Simulation summary

ScV2O6 (Cm) / r²SCAN+U / mean Bader basin volume (Sc) 8.9 Å³ / mean Bader basin volume (V) 7.5 Å³ / mean Bader basin volume (O) 15.6 Å³
monoclinic TlZnInS₃ (No. 11) / r²SCAN+rVV10 / distance to the next valence band 0.03 eV
tetragonal SrMg₆Ag₂ (No. 123) / DFT-r2SCAN / mean Bader basin volume (Sr) 21.4 Å³ / mean Bader basin volume (Mg) 18.0 Å³ / mean Bader basin volume (Ag) 42.8 Å³
orthorhombic BaSn₂Bi₃ (No. 59) / r²SCAN+rVV10 / colour CIELAB (L*) 81 / colour CIELAB (a*) -1 / colour CIELAB (b*) -1 / colour CIELAB (C*) 1
tetragonal La₂Zn₂SbAsO₂ (No. 99) / DFT-r2SCAN / bulk over shear modulus 1.94 / longitudinal sound speed 4.26 km/s / transverse sound speed 2.36 km/s / mean sound speed 2.63 km/s / Debye temperature 287 K / minimum lattice thermal conductivity 0.67 W/(m K)
CdSiO3 (P21/c) / r²SCAN shifted to the HSE06 gap / refractive index at 589 nm (at 38° from a) 1.73 / refractive index at 589 nm (at 42° from c) 1.74 / refractive index at 589 nm (along b) 1.76 [observed: CdSiO3 (orthorhombic): refractive index 1.739 (at 589 nm, single value)]
trigonal Ti₆O (No. 162) / DFT-r2SCAN / reflectance (450 nm) 56 % / reflectance (550 nm) 57 % / reflectance (633 nm) 56 % / reflectance (650 nm) 57 %
hexagonal GdPdZn (No. 189) / DFT-r2SCAN / field gradient Vzz (Gd) 1.93 ×10²¹ V/m² / field gradient's asymmetry (Gd) 0.59 / quadrupole coupling size (Gd) 59.2 MHz / highest NQR line (Gd) 31.2 MHz / field gradient Vzz (Zn) 1.25 ×10²¹ V/m² / field gradient's asymmetry (Zn) 0.98
K3Mg2PaSe6 (C2/m) / r²SCAN+SOC / valence spin splitting 0.00 meV / valence spin splitting coefficient α 0.00 eV Å / conduction spin splitting 0.00 meV / conduction spin splitting coefficient α 0.00 eV Å
hexagonal Y₃CuGa₂Al₃ (No. 189) / DFT-r2SCAN / electrons per atom (filled shells, Ga 4p) 2.4 / band centre from the Fermi level (filled shells, Ga 4p) -2.39 eV / electrons per atom (filled shells, Al 3p) 2.3 / band centre from the Fermi level (filled shells, Al 3p) -3.15 eV
tetragonal LaPd₈Cu₄ (No. 139) / DFT-r2SCAN / permittivity at 633 nm (ε1) -3.1 / permittivity at 633 nm (ε2) 21
monoclinic Li₁₀PbSi₂O₁₀ (No. 12) / DFT-r2SCAN / calculated least direct gap with spin-orbit coupling 3.28 eV
monoclinic HfZrSeS₅ (No. 6) / DFT-HSE06 / calculated least direct gap 1.88 eV / calculated band gap with spin-orbit coupling 1.75 eV / calculated least direct gap with spin-orbit coupling 1.86 eV
hexagonal CaCuAs (No. 194) / r²SCAN+SOC / valence spin splitting 0.00 meV / valence spin splitting coefficient α 0.00 eV Å / conduction spin splitting 0.00 meV / conduction spin splitting coefficient α 0.00 eV Å
monoclinic Cs₂Pt(SeO₃)₂ (No. 12) / DFT-r2SCAN / electrons per atom (filled shells, O 2p) 4.8 / band centre from the valence band top (filled shells, O 2p) -3.84 eV
orthorhombic CoZnGa₄ (No. 72) / DFT-r2SCAN / volume 16.6 Å³ per atom